With optB88-vdW, we obtain for ordered Sc<sub>2</sub>Se<sub>0.5</sub>S<sub>2.5</sub> [Pm] (remark: doubtful: it includes the strain energy of another functional's geometry) an energy of mixing from Sc2Se3 and Sc2S3 in the P21/m structure of 2.971 meV/atom.